DFT results

DFT-LDA run on InAgNi2 (space group P-6m2, #187), +3% biaxial strain in the (0001) plane, other dimensions held finished: N(E) within ~0.4 eV of EF = 0.772 states/eV per atom
LDA (VWN) run on ordered Ta0.5Nb0.5N (space group P-6, #174) finished: N(E) within ~0.4 eV of EF = 0.096 states/eV per atom
GGA-PBE run on Nb3ZrO8 (space group Pmm2, #25) (remark: doubtful: a missing or small moment may come from starting with too little spin, or none) finished: N(E) within ~0.4 eV of EF = 0.276 states/eV per atom
LAK run on VTi2CN2 (space group C2/m, #12), -1.5% biaxial strain in the (100) plane, other dimensions held finished: N(E) within ~0.4 eV of EF = 0.393 states/eV per atom
LAK run on ordered PbGe2.5Si2.5 (space group P3m1, #156), +1.6% biaxial strain in the (0001) plane finished: N(E) within ~0.4 eV of EF = 0.048 states/eV per atom
RPBE run on Ti2WNbO8 (space group P2/m, #10), +2% biaxial strain in the (010) plane, other dimensions held finished: N(E) within ~0.4 eV of EF = 0.500 states/eV per atom
GGA-PBEsol run on β-Ag2Te (space group P21/c), +1.6% biaxial strain in the (010) plane (remark: doubtful) finished: N(E) within ~0.4 eV of EF = 0.097 states/eV per atom
TPSS run on ordered Zr0.25Ti0.75Si (space group P21/m, #11), +2.25% uniaxial strain along [010] (remark: doubtful: the average over energy may be far from the value at the Fermi level itself, and can even change the other way) finished: N(E) within ~0.4 eV of EF = 0.386 states/eV per atom